According to PBEsol, Cs2Cd2F4BrCl (space group I4mm) (on the lattice of Rb2Cd2F4BrCl) has a computed min. direct gap of 3.093 eV.

According to PBEsol, tetragonal Sn2Al2Ba (space group I4/mmm) has a K0 of 44 GPa.

According to PBEsol, trigonal Cu2Ni3Co (space group P3m1) (remark: without LO-TO splitting) has a highest-frequency Γ mode without LO–TO splitting of 302 1/cm.

At the revPBE0 level, KScMnCl6 (space group P312) shows an atomic volume of 30.5 A^3/atom.

At the SOGGA level, cubic ZnAgYLa (space group F-43m) shows a wavenumber of the lowest-lying optical phonon at the Brillouin zone centre (negative if imaginary) of 77.00 1/cm.

At the PBEsol level, orthorhombic Pd2Nb (space group Fmmm) shows a density of states within about 0.4 eV of the Fermi energy of 0.669 states/eV per atom.

At the HSE06+D3(BJ) level, Hf3Se2 (space group I4/mmm) (+0.5% uniaxial strain along [110]) (remark: without LO-TO splitting) shows a highest-frequency Γ mode without LO–TO splitting of 217 1/cm.

According to vdW-DF3-opt2, orthorhombic K4H3Br (space group Pmmm) has an atomic volume of 26.2 A^3/atom.

At the PBEsol level, monoclinic GePtO4 (space group P2/m) (remark: without LO-TO splitting) shows a highest-frequency Γ mode without LO–TO splitting of 786 1/cm.

At the PBEsol level, monoclinic PbSnAu4Sb4 (space group C2/m) shows an E_form of -0.05 eV/atom.

According to HSEsol, rhombohedral Tl2SrO2 (space group R-3m) (same cell size and shape as CaTl2O2) has a computed bandgap energy of 2.27 eV.

According to AM05, Na2CdSnBr6 (space group R3) has a hole conductivity effective mass (directional harmonic mean) of 1.450 m₀.